Computed values

At the HSE06 hybrid DFT level, rhombohedral TaLaBa2O6 (R-3, No. 148) (+1.6% uniaxial strain along [1-100]) (remark: doubtful: the cells may differ in a second way, such as a distortion that only some of them made, so their differences needn't come from the stated change) shows a lowest zone-center optical phonon frequency (negative if imaginary) of 65.57 cm^-1.